First-principles data

Calculations on scandium telluride (Sc2Te3) [Fddd, no. 70] (+1.2% shear strain between [100] and [001]) with PBEsol yield a strain-induced change in total energy of 0.387 meV per atom and a σ_shear of 0.367 GPa. Calculations on rubidium copper tungsten oxide (RbCuWO4) [I-4, no. 82] (+1.5% biaxial strain in the (001) plane) with PBEsol yield a strain-induced change in total energy of 0.817 meV per atom and an average of the two in-plane principal stresses (tension taken as positive) of 0.689 GPa. Calculations on scandium zinc antimonide (Sc2ZnSb4) [P-4m2, no. 115] (-0.8% biaxial strain in the (001) plane) with r2SCAN (remark: doubtful) yield a strain-induced change in total energy of 1.418 meV per atom. With r2SCAN, we obtain for Pb2MgCdSn2Se6 [C2, no. 5] (-1% biaxial strain in the (010) plane) a strain-induced change in total energy of 1.775 meV per atom and an average of the two in-plane principal stresses (tension taken as positive) of -1.031 GPa. Calculations on lutetium bromide (Lu2Br5) [P21/m, no. 11] (+3% uniaxial strain along [010]) with rVV10 yield a strain-induced change in total energy of 4.116 meV per atom and a stress along the uniaxial loading direction (positive for tension) of 1.474 GPa. Calculations on W4Se5S3 [Cm] (-1.5% uniaxial strain along [010]) with r2SCAN+D3(BJ) yield a strain-induced change in total energy of 3.077 meV per atom and a stress along the uniaxial loading direction (positive for tension) of -3.352 GPa. With r2SCAN+rVV10, we obtain for C10H14O4Pt [P-1] (-2.4% biaxial strain in the (001) plane, other dimensions held) a strain-induced change in total energy of 1.326 meV per atom and an average of the two in-plane principal stresses (tension taken as positive) of -1.107 GPa. With MEAM (force field), we obtain for face-centered cubic Rh (+2.4% uniaxial strain along [111], other dimensions held) a strain-induced change in total energy of 12.30 meV per atom and a stress along the uniaxial loading direction (positive for tension) of 11.63 GPa. With PET-OMat-S (machine-learned potential), we obtain for KCO2H [Cmcm, no. 63] (+2% biaxial strain in the (100) plane, other dimensions held) a strain-induced change in total energy of 1.364 meV per atom and an average of the two in-plane principal stresses (tension taken as positive) of 0.711 GPa. With rVV10, we obtain for C4H5N3O5 [P-1, no. 2] (+0.75% biaxial strain in the (001) plane) a strain-induced change in total energy of 0.121 meV per atom and an average of the two in-plane principal stresses (tension taken as positive) of 0.277 GPa. With PET-OMat-S+D3(BJ) (machine-learned potential), we obtain for Cs2K4I5Br [Amm2] (+5.4% shear strain between [001] and [010]) a strain-induced change in total energy of 1.019 meV per atom and a σ_shear of 0.133 GPa. With PET-OMAD-S (machine-learned potential), we obtain for Co2AlSn2 [P-3m1] (+2% biaxial strain in the (10-10) plane, other dimensions held) a strain-induced change in total energy of 11.27 meV per atom and an average of the two in-plane principal stresses (tension taken as positive) of 5.408 GPa.